According to r2SCAN+U, NiGeSbO$_{6}$ in #163 has an occupation n_5s per Sb atom of 0.7, a centroid of the occupied Sb 5s PDOS (E$_{VBM}$ = 0) of -8.21 eV, an occupation n_5p per Sb atom of 1.0, a centroid of the occupied Sb 5p PDOS (E$_{VBM}$ = 0) of -4.75 eV, an occupation n_2p per O atom of 5.0 and a centroid of the occupied O 2p PDOS (E$_{VBM}$ = 0) of -2.89 eV.